Calculated properties

DFT-HSE06 gives a nearest-neighbor N_{O}–Sr_{La} pair in hexagonal La2O3 (charge +3, spin 1/2, on the O site with 4 La at a mean 2.39 Å, about C1 symmetry, nucleus: La with 7 O at 2.34 to 2.78 Å, 3.78 Å from the atom with the most spin, mean of 2 alike) (remark: the isotropic part lacks core polarization) a ¹³⁹La Fermi contact hyperfine coupling of 12.8 MHz and an anisotropic ¹³⁹La hyperfine coupling constant b (A∥ = a + 2b) of 2.60 MHz.
PBEsol on HSE06 geometries gives a nearest-neighbor La_{Hf}–La_{Hf} pair in monoclinic HfO2 (charge -1, spin 1/2, about C1 symmetry, nucleus: La with 7 O at 2.24 to 2.44 Å, part of the defect, 4.36 Å from the atom with the most spin) (remark: this charge is never the stable one; the isotropic part lacks core polarization) a ¹³⁹La Fermi contact hyperfine coupling of 5.88 MHz and an anisotropic ¹³⁹La hyperfine coupling constant b (A∥ = a + 2b) of 6.20 MHz.